trigonal Sc₂Ge₂Se₅ (P-3m1, trigonal); rev-vdW-DF2; harmonic mean of the directional hole effective masses: 0.675 m_e